Within HSE06, Mn2CoAl (F-43m) (+1.5% shear strain between [110] and [001]) (remark: doubtful: the run may have ended in a false, metastable or unconverged electronic or spin state) is found to have a largest local magnetic moment (spin contribution) of 3.818 Bohr magnetons.